Calculated properties

Q: What does DFT-r2SCAN give for Sc<sub>3</sub>IrZn<sub>2</sub> (0 4 1) (space group Cmmm, no. 65)?
A: The surface energy is 1.57 J/m².

Task: estimate the DFT-r2SCAN result for the (310) surface of CaZn11 (space group I41/amd).
Answer: surface energy 1.09 J/m²

Task: estimate the r²SCAN+rVV10 result for Fe<sub>2</sub>C (1 1 1) (space group Pnnm, no. 58).
Answer: surface energy 2.38 J/m²

Q: What does r²SCAN+rVV10 give for Cs<sub>4</sub>NbO<sub>4</sub> (1 3 0) (space group I-4, no. 82)?
A: The surface energy is 0.12 J/m².

Task: estimate the DFT-r2SCAN result for LuCd<sub>4</sub>O(BO<sub>3</sub>)<sub>3</sub> (0 1 0) (space group Cm, no. 8).
Answer: surface energy 1.22 J/m²

Task: estimate the DFT-PBEsol result for zinc blende FeN (1 1 0) (NSP calculation).
Answer: surface energy 1.67 J/m²

Task: estimate the r²SCAN+rVV10 result for La<sub>4</sub>BiTe<sub>7</sub> (1 1 2) (space group P-4m2, no. 115).
Answer: surface energy 0.58 J/m²

Task: estimate the DFT-r2SCAN result for Y<sub>2</sub>Hf<sub>2</sub>N<sub>3</sub> (3 1 -1) (space group C2/m, no. 12).
Answer: surface energy 1.32 J/m²

Task: estimate the DFT-PBEsol result for ZrNbN (1 1 1) (space group P4/nmm, no. 129).
Answer: surface energy 2.39 J/m²

Task: estimate the DFT-r2SCAN result for Li<sub>2</sub>Cd<sub>2</sub>O<sub>3</sub> (0 0 1) (space group C2/m, no. 12).
Answer: surface energy 0.63 J/m²

Task: estimate the DFT-r2SCAN result for SrAg<sub>4</sub>Cd (11-21) (space group P-6m2, no. 187).
Answer: surface energy 0.77 J/m²

Task: estimate the DFT-r2SCAN result for the (012) surface of Cr8O21 (space group P-1).
Answer: surface energy 0.22 J/m²

Q: What does r²SCAN+rVV10 give for LiVP<sub>2</sub>O<sub>7</sub> (1 0 0) (space group P2<sub>1</sub>, no. 4)?
A: The surface energy is 1.01 J/m².

Q: What does r²SCAN+rVV10 give for Ga<sub>4</sub>SnSb<sub>2</sub>Te (1 0 2) (space group I-4, no. 82)?
A: The surface energy is 0.66 J/m².

Q: What does r²SCAN+rVV10 give for Hf<sub>2</sub>Sb<sub>3</sub>Te (1 0 -1) (space group Cm, no. 8)?
A: The surface energy is 0.93 J/m².

Q: What does DFT-r2SCAN give for the (0 0 1) Ni2SmAs2 surface (space group I4/mmm) (no spin)?
A: The surface energy is 1.07 J/m².